DFT (r2SCAN) predicts that Na-doped Cu Σ5 (310)[001] symmetric tilt grain boundary (fcc) (A = 0.81 nm² per solute) (remark: this method missed its lab check) has a segregation energy from a substitutional site in bulk Cu (negative if bound) (most stable site) of -1.32 eV.